{"formula": "tetragonal Mg₃P₂", "sg": "No. 137", "xc": "r2SCAN", "electron density-of-states effective mass [m0]": 0.34, "effective density of states for electrons at T = 300 K [per cm³]": 4.9e+18, "ΔE to next CB [eV]": 0.14, "hole effective mass [m0]": 1.2, "density of states effective mass of holes [m0]": 3.9, "300 K effective density of valence-band states N_V [per cm³]": 2e+20}